Computed values

We ran r²SCAN-D4/SMD//B3LYP-D4 with no outer waters on the aqueous conversion of [Ca(C6H6O7)(H2O)5] (dodecahedral, singlet, ligand bound by 1 alcohol OH and 2 carboxyl O, protonated at carboxyl O and coordinated alcohol O) to [Ca(C6H6O7)(H2O)6] (capped trigonal prismatic, singlet, ligand bound by 1 carboxyl O, protonated at alcohol O and carboxyl O) (balanced by liquid water; ligand, in any protonation state: citrate) (remark: not checked against measurements) and found that its standard Gibbs energy change at 25 °C is 10.0 kJ/mol. When diffusion of In through the fcc Rh lattice is calculated with RPBE (remark: the same calculation in r2SCAN missed its lab check), the migration barrier of the pair of substitutional In and a vacancy on Rh sites is 1.74 eV. When a surface O atom (bonded to 3 Al, and to Al of the adsorbate; 2.6 Å below the adsorbate-free surface's top heavy atom; one of 2 alike) beside the adsorbed product of the step O-H* + AlMe2(OiPr) → O-AlMe(OiPr)* + CH4 on chlorinated α-Al2O3(0001), with 5.1 terminal Cl and 5.1 bridging OH per nm² (coverage 0.73 per nm²) is calculated with r²SCAN+rVV10 (remark: the product may have lower forms), the shortest bond length O-Al is 1.85 Å, the longest bond length O-Al is 2.08 Å and the bond length O-Al (to the adsorbate) is 1.89 Å. We ran r²SCAN+rVV10 with PBEsol's Born charges and ε∞ on perovskite SrZrO3 with 1 In and 1 Nb both substituting for Zr per 8 formula units (lowest-energy arrangement found, stress-free relaxation, SG P-1, pseudocubic axes chosen so a ≤ b ≤ c, single domain at 0 K with strain fixed) (remark: this method missed its lab check) and found that its mean static permittivity is 39.6, its static permittivity along a is 43.7, its static permittivity along b is 43.5 and its static permittivity along c is 31.8. When a parallel bilayer of Bi2Te3 in AbCaB AbCaB stacking (atomic planes listed from the bottom, A/B/C for anions and a/b/c for cations) is calculated with LDA (remark: not checked against measurements), the valence band maximum relative to the vacuum above is -5.196 eV and the conduction band minimum relative to the vacuum above is -4.600 eV. We ran LDA on r²SCAN+rVV10 geometries on a shorted capacitor of polar (Pca21) Hf0.5Zr0.5O2 (001) between O-ended RuO2(100) electrodes (8 cation planes thick, ordered alloy, rutile RuO2 strained to fit the film, abrupt single-domain model, polarization counted from cubic fluorite, with 1 O added for each outermost cation at its top interface, polarized toward the top interface) (remark: not checked against measurements; carriers spilled into the film in r2SCAN+rVV10, so barriers and fields reflect a pinned band edge, not the interface) and found that its out-of-plane electric field in the film (negative if it opposes the polarization) is 8.2 MV/cm. We ran r2SCAN on Ru (#225) (under uniaxial tension along [110], all other stress components relaxed) and found that its transverse strain (along [001], at 1% tensile strain) is -0.5 % and its transverse strain (along [001], at 2.5% tensile strain) is -1.2 %. We ran r²SCAN with half a core hole on an O atom (neighbours Zn at 1.98 Å (which has 4 O), In at 2.10 Å (4 O), Zn at 2.11 Å (4 O), In at 2.17 Å (5 O); 2.49 Å from the defect) at an O vacancy (charge +2; the missing O was bonded to 1 In, 1 Ga and 1 Zn; nearest metals Ga at 2.1 Å, In at 2.5 Å, Zn at 2.5 Å, In at 3.3 Å and Ga at 3.4 Å) in low-density a-InGaZnO4 model with ρ = 4.75 g·cm⁻³ (1 eV broadening, energies calibrated against the measured ZnO peak) (remark: such values missed their lab check; a learned potential made the glass) and found that its onset of the O K-edge absorption (where the cross-section reaches 0.25 Mb) is 531.40 eV, its centroid of the O K-edge absorption (over 528 to 548 eV) is 538.59 eV, its peak energy of the O K-edge absorption (1st of 3 peaks) is 534.2 eV, its peak energy of the O K-edge absorption (2nd of 3 peaks) is 538.9 eV and its peak energy of the O K-edge absorption (3rd of 3 peaks) is 543.6 eV. When the H-decorated V_O near the interface between SiO2 and the polar GaN surfaces (amorphous SiO2 on GaN(000-1) (N face), interface no. 2, 1.4 Å from the interface into the SiO2) is calculated with r2SCAN (remark: one site in one model; includes a wider rearrangement of the stack; the passivant doesn't stay bonded at the defect; a nearby site is lower; a lower state of another sort isn't counted; not checked against measurements), the binding energy (positive if bound) relative to a free H atom (charge +2 before and after) is 1.14 eV, the binding energy (positive if bound) relative to a free H atom (Fermi level at the VBM of GaN) is 3.15 eV and the binding energy (positive if bound) relative to a free H atom (Fermi level at mid-gap of GaN) is 1.97 eV. We ran r²SCAN on HSE06 geometries on an O monovacancy adjacent to S at the O position in monoclinic HfO2 (#14) (charge +1, spin 1/2, on the O site with 3 Hf at a mean 2.08 Å and the O site with 3 Hf at a mean 2.08 Å, about C1 symmetry, nucleus: S with 4 Hf at 2.37 to 2.94 Å, part of the defect, 3.82 Å from the atom with the most spin) and found that its quadrupole coupling eQVzz/h of ³³S is 8.45 MHz and its net spin on the atom (in its Voronoi cell) is 0.079 electrons. When CH3N(CH3)CH2C(CH2)O* → CH3N(CH3)CHC(CH2)O* + H* on the Ni/Si-terminated NiSi(010) surface (lattice parameters b < a < c) is calculated with rev-vdW-DF2 (remark: this method missed its lab check), the activation barrier from the adsorbed reactant is 0.68 eV. When Mg-doped polar orthorhombic (Pca2_1) ZrO2 with Mg on 3.12% of cation sites, compensating vacancies on 1.56% and uncompensated vacancies on 3.12% of the O sites (cell and ions relaxed to zero stress, single Zr31MgO61 SQS cell, single-domain state, 1 along the long axis, 3 along P measured from the fluorite phase) is calculated with LDA (remark: not checked against measurements), the piezoelectric constant d31 is 1.9 pm/V, the piezoelectric constant d32 is -2.5 pm/V, the piezoelectric constant d15 is 0.9 pm/V and the piezoelectric constant d24 is 13.7 pm/V. When a free-standing [110] nanowire (d = 1.27 nm) of TaC (#225) (36 atoms per unit cell, composition Ta18C18) is calculated with PBEsol + non-self-consistent spin-orbit coupling on rescaled r²SCAN geometries (remark: functionals differ widely on its moments; its moments gain little, and may vanish with more k-points), the density of states at the Fermi level is 0.375 states/(eV atom). We ran PBEsol + harmonic transition-state theory on rescaled r²SCAN geometries and vibrations on F migration by the interstitial mechanism in Mo2C (Pbcn) (in the fastest direction, along [001]) (remark: not checked against measurements) and found that its log10 of the diffusivity in m²/s (100 °C) is -11.3, its log10 of the diffusivity in m²/s (400 °C) is -9.4, its log10 of the diffusivity in m²/s (800 °C) is -8.6, its activation energy of diffusion (Arrhenius slope at 400 °C) is 0.30 eV and its log10 of the diffusion prefactor D0 in m²/s (400 °C) is -7.2. When an O atom (neighbours Zn at 1.97 Å (which has 4 O), In at 2.11 Å (5 O), In at 2.18 Å (6 O), In at 2.61 Å (4 O); 2.88 Å from the defect) at an O vacancy with one H 2.0 Å away (charge -1; as H on metal; the missing O was bonded to 1 In and 3 Zn; the metals nearest to the vacant site are In at 1.6 Å, Zn at 1.9 Å, Zn at 2.1 Å, Zn at 2.6 Å and Zn at 3.3 Å) in In-Zn-O in the amorphous phase (In:Zn at. ratio 1:1) is calculated with LAK on r²SCAN geometries (remark: such values missed their lab check; a learned potential made the glass; it may ionize in a larger cell; metals trap two of the electrons, and in HSE06 such forms are almost never as stable as charge +1), the quadrupole coupling C_Q of ¹⁷O is -2.11 MHz and the field-gradient asymmetry η is 0.87. When an O atom (bonded to 3 Ga; 2.62 Å from the defect) at an O vacancy holding two H (charge 0; as two H on metals; the missing O was bonded to 2 Ga and 1 Zn; nearest metals Ga at 1.8 Å, Zn at 2.0 Å, Zn at 3.0 Å, Zn at 3.1 Å and Ga at 3.2 Å) in Ga-Zn-O in the amorphous phase (Ga:Zn at. ratio 1:1) is calculated with r2SCAN (remark: such values missed their lab check; a learned potential made the glass; includes a lasting rearrangement of the glass), the quadrupole coupling C_Q of ¹⁷O is 4.80 MHz and the field-gradient asymmetry η is 0.02. When Mn at the La position in hexagonal La2O3 (defect charge -1, electron spin 5/2, point symmetry close to C_3v) is calculated with r²SCAN on HSE06 geometries, the net spin on all the La atoms is 0.04 electrons, the net spin on all the Mn atoms is 4.59 electrons and the net spin on all the O atoms is 0.36 electrons. We ran HSE06 ΔSCF on r²SCAN geometries on Si at the In position adjacent to Be at the Ga position in CuAu-type GaInAs2 (In and Ga in alternate (001) planes (the real alloy is mostly random), charge 0, atom: Si with 4 As at 2.40 to 2.42 Å, part of the defect) (remark: such values missed their lab check; one k-point can split like atoms by about 0.3 eV; the frozen core may make Si's shifts 10 to 20% too large) and found that its core-level Si 2p binding-energy shift (relative to Si on Ga's site at charge +1) is -0.35 eV. When a Ga atom (bonded to 4 O; 3.62 Å from the defect) at an O vacancy (charge +2; the missing O was bonded to 2 Ga and 1 Zn; nearest metals Ga at 1.8 Å, Zn at 2.4 Å, Ga at 2.5 Å, Ga at 3.2 Å and Ga at 3.5 Å) in Ga-Zn-O in the amorphous phase (Ga:Zn at. ratio 5:1) is calculated with r2SCAN (remark: not checked against measurements; a learned potential made the glass; without the cell's charged background, about 0.2 eV higher per unit of positive charge; with the core hole its sign may differ), the initial-state Ga 1s binding-energy shift (relative to its element's mean in the defect-free film) is 0.47 eV and the initial-state Ga 1s binding-energy shift (relative to the same atom without the defect) is 0.24 eV. We ran binary-encounter-Bethe (BEB) theory on G0W0 levels//ωB97X-D3(BJ) on gaseous GaHI (name: hydridoiodogallium) (remark: not checked against measurements) and found that its total electron-impact ionization cross section at 70 eV is 9.48 Å², its total electron-impact ionization cross section at 100 eV is 8.75 Å², its total electron-impact ionization cross section at 200 eV is 6.60 Å², its total electron-impact ionization cross section at 500 eV is 3.88 Å² and its total electron-impact ionization cross section at 1000 eV is 2.40 Å². When solid Ca(C11H14F6NO3)2 (C11H14F6NO3 has SMILES CCOCCOCCN=C(C=C([O-])C(F)(F)F)C(F)(F)F) (molecular crystal, space group P21, Z = 4 per primitive cell, hypothetical packing taken from the Ba analogue) is calculated with r²SCAN+rVV10//rev-vdW-DF2 (remark: the same calculation in rev-vdW-DF2 missed its lab check on differences between like compounds), the static sublimation energy (no vibrations) is 159.9 kJ/mol and the sublimation enthalpy at 298 K (estimated as the static energy minus 2RT) is 154.9 kJ/mol. We ran r²SCAN+rVV10 on antipolar orthorhombic (Pbca) HfO2 co-doped with 3.12 cat.% Ca and 6.25 cat.% Nb (no applied stress, one SQS realization with cell contents Hf29Nb2CaO64) (remark: not checked against measurements) and found that its shortest edge of the pseudocubic cell is 4.990 Å, its middle edge of the pseudocubic cell is 5.051 Å and its longest edge of the pseudocubic cell is 5.220 Å. We ran rev-vdW-DF2 on the reaction HfBr4* + SiCl3* → HfBr3* + SiBrCl3* on Si-terminated HfSi(210) (axes b < c < a) (remark: this method missed its lab check; only an estimate, as no saddle converged; the top lies below the separated reactants or products) and found that its activation barrier from the separately adsorbed reactants is 1.78 eV. When interstitially incorporated C close to where the Al2O3 film meets the 4H-SiC(0001) substrate (1.0 Å into the amorphous Al2O3 from interface 1, the Si face, (0001), of 4H-SiC against Al2O3, bonded to 1 O + 1 Si at charge +2, bonded to 1 Al + 1 H + 1 O + 1 Si at charge -2) is calculated with r2SCAN (remark: one site in one model; includes a wider rearrangement of the stack; the same calculation in HSE06 missed its lab check), the effective correlation energy U (charge +1) is 0.63 eV.